Calculated properties

| compound | system | functional | calculated thin-slab band gap including surface states before the reaction [eV] | calculated E_LUMO − E_HOMO of the thin slab in the TS configuration (surface states counted) [eV] | calculated E_LUMO − E_HOMO of the thin slab after the step (surface states counted, any volatile product removed) [eV] |
|---|---|---|---|---|---|
| SiO2(101) (α-cristobalite, 4.9 single silanols/nm²) | reaction O-GaEt2* + NH2 → O-GaEt(CH2CH2)* + NH3 (hydrogen abstraction by a radical; following O-H* + GaEt3 → O-GaEt2* + C2H6; the grafted Ga is bonded to one O and one OH of the surface), 1.63 nm² surface cell | r2SCAN+rVV10 | 4.67 | 1.82 | 2.40 |
| (0001)-oriented beta-Si3N4 with surface concentrations of 6.0 NH2/nm2 and 6.0 NH/nm2 | reaction N-SiMe(NMe2)2* + NH3 → N-SiMe(NH2)(NMe2)* + HNMe2 (co-reactant's ligand exchange; following N-H* + SiMe(NMe2)3 → N-SiMe(NMe2)2* + HNMe2; the grafted Si is bonded to one NH of the surface), 1.50 nm² surface cell | r2SCAN+rVV10 | 3.80 | 3.78 | 3.81 |